Calculations on the (110) surface plane of tetragonal thallium indium diselenide with r2SCAN+rVV10 (remark: may be polar) yield a surface energy of 0.72 J/m².
With DFT (r2SCAN), we obtain for the (10-14) surface plane of LiFe6Ge5 (R-3m, no. 166) a surface energy of 1.36 J/m².
With G₀W₀@r2SCAN, before the exciton, we obtain for Ca5Ga6O14 (Cmc21) a calculated band gap by G0W0, before the exciton of 5.82 eV.
With DFT (r2SCAN), we obtain for BaCuSn2 (Cmcm, no. 63) an energy of formation of -0.49 eV per atom.
With DFT (r2SCAN), we obtain for the (010) surface plane of KTlSe3 (P21/c, no. 14) a surface energy of 0.14 J/m².
Calculations on ZnAlON (Pmc21) with hybrid DFT (HSE06) yield a calculated least direct gap of 3.87 eV.
With r2SCAN+rVV10, we obtain for spinel MgSc2Te4 a shear modulus of 16 GPa and a Young's modulus of 44 GPa.
Calculations on Ni2O(SO4) (C2/m, no. 12) with a test of r2SCAN+U's magnetic order (no splitting calculated) (remark: not an altermagnet) yield a mean altermagnetic splitting in HSE06 of 0.000 eV.